[r²SCAN] BaIr2GaGe (P4/nmm, #129): imaginary part of the interband dielectric function at 3 eV = 12, imaginary part of the interband dielectric function at 5 eV = 6.5